Task: estimate the PBE+U result for lithium titanium chromium oxide (LiTi2Cr6O13) (R-3).
Answer: magnetic moment per atom 0.9 μB per atom

Task: estimate the GGA-PBE result for GeSi2O6 (C2) (ε_biax = +0.75% in the (001) plane).
Answer: lattice parameter a 8.873 angstrom, cell length b 5.043 angstrom, lattice parameter c 5.558 angstrom, ρ 3.002 g/cm³, average nearest-neighbor distance ⟨d_NN⟩ 1.645 angstrom and minimum first-shell coordination distance d_min of Si 1.628 angstrom

Task: estimate the GGA-PBEsol result for TlBi (R-3m).
Answer: ρ 11.51 g/cm³, average nearest-neighbor distance ⟨d_NN⟩ 3.453 angstrom, lattice parameter a 3.453 angstrom, lattice parameter c 17.33 angstrom and d_min(Bi–any atom) 3.453 angstrom

Q: What does GGA-PBE give for zirconium niobium carbide (ZrNbC2) (R-3m)?
A: The ρ is 7.153 g/cm³, the average nearest-neighbor distance ⟨d_NN⟩ is 2.277 angstrom, the lattice parameter a is 3.240 angstrom, the lattice parameter c is 15.95 angstrom and the mean bond length between the Zr site and its 6 nearest neighbours is 2.332 angstrom.

Q: What does PET-OMat-S (machine-learned potential) give for cobalt cadmium nitride (Co3CdN) (Pm-3m)?
A: The formation energy is 0.0 eV atom⁻¹.

Q: What does PET-OMat-S (machine-learned potential) give for hafnium titanium nitride (HfTi2N3) (Immm) (uniaxial [100] strain of +1.2%)?
A: The mean atomic volume is 10 Å^3/atom.

Q: What does Stillinger-Weber (force field) give for a sheet of ordered W0.5Mo0.5S2 (in the unit cell of WMoSe4) (remark: without LO-TO splitting)?
A: The top zone-centre optical mode is 494 cm^-1.

Q: What does r²SCAN give for LiAg2Tl intermetallic (I4/mmm) (remark: doubtful)?
A: The average Fermi velocity is 11.24 10⁵ m/s.

Q: What does MACE-MPA-0 (machine-learned potential) give for barium calcium titanium oxide (Ba2CaTi3O9) (Cmmm)?
A: The mean atomic volume is 13 Å^3/atom.

Q: What does Tersoff (force field) give for 24R-SiC (ε_biax = +3% in the (0001) plane)?
A: The strain energy is 32.36 meV atom⁻¹ and the mean biaxial stress (tension positive) is 15.77 GPa.

Q: What does SevenNet-l3i5 (machine-learned potential) give for TiMo (Cmmm) (-2.4% uniaxial strain along [010])?
A: The mean atomic volume is 16 Å^3/atom.

Q: What does PBE+U give for CoRhBO4 (Pnma)?
A: The formation energy is -1.8 eV atom⁻¹.